Computed values

one H2O molecule on free-standing monolayer h-BN with a ten-atom hole (two fused rings) whose 8 rim atoms each carry one H (the relaxed defect's two sides differ, and one is called the upper) was studied in rev-vdW-DF2 on r2SCAN+rVV10 geometries (remark: r2SCAN+rVV10 missed its lab check on the few such cases measured; the molecule can also react with the sheet; partly strain, at r2SCAN+rVV10's lattice constant), where its barrier to pass through the sheet from its physisorption well on the upper side equals 0.105 eV.